crystal  space group  case  theory  surface energy [J/m2]
rhombohedral Ta₂Mo₃  No. 166  (0001) surface, 9.3 Å slab  PBEsol  3.7
orthorhombic Ta₄Ga₂N  No. 55  (100) surface, 10.8 Å slab  r2SCAN  2.8
tetragonal Ru₃RhAl₄  No. 123  (110) surface, 6.3 Å slab  MACE-MPA-0 (machine-learned potential)  2.2
rhombohedral CoPt₃Ni₃  No. 160  (112̄0) surface, 4.0 Å slab  PET-OMat-S (machine-learned potential)  2.2